Calculated properties

Calculations on monoclinic NpCaNa2Cl8 [P2/m] with r2SCAN+rVV10 yield an on-site magnetic moment m_Np of 2.86 μB.
With r2SCAN+rVV10 shifted to the HSE06 gap, we obtain for cubic BiLiFr2I6 [Fm-3m] an optical absorption edge at 10 μm⁻¹ (direct transitions only) of 3.18 eV, a linear absorption coefficient (direct transitions, 589 nm) of 0.00 per μm and a photovoltaic efficiency limit of a 0.5 μm film from direct optical transitions of 3.0 %.
Calculations on TmMoO4Br [P-1] with HSE06 (remark: 4f levels left out) yield a calculated Eg of 2.97 eV.
Calculations on tetragonal Au3Cu4Rh [I4/mmm] with r2SCAN yield a mean atomic volume of 14.0 Å³ per atom.
Calculations on hexagonal Bi2Ba3Na3As [P-62m] with r2SCAN+rVV10 yield a mean atomic volume of 34.5 Å³ per atom.
Calculations on Na3LiSn2O6 [C2/m] with r2SCAN yield an electron effective mass along a of 0.35 m_e, a me* along b of 0.36 m_e and a me* (⊥ ab) of 0.42 m_e.
With r2SCAN+rVV10, we obtain for triclinic C7H9LiO9S [P-1] a mean atoms-in-molecules (AIM) charge on Li of 0.91 e, a mean atoms-in-molecules (AIM) charge on H of 0.53 e, a mean atoms-in-molecules (AIM) charge on C of 0.38 e, a mean atoms-in-molecules (AIM) charge on O of -1.30 e and a mean atoms-in-molecules (AIM) charge on S of 3.38 e.
Calculations on tetragonal Ru4La2Ge3P [P4mm] with r2SCAN yield an interband imaginary permittivity ε″ at 3 eV of 13 and an interband imaginary permittivity ε″ at 5 eV of 9.7.